Task: estimate the r2SCAN result for Mg2NbO2F3 [Pmn21] (temperature: 300).
Answer: lattice thermal conductivity along c at 300 K by the Boltzmann equation in r2SCAN 15.19 W/(m K)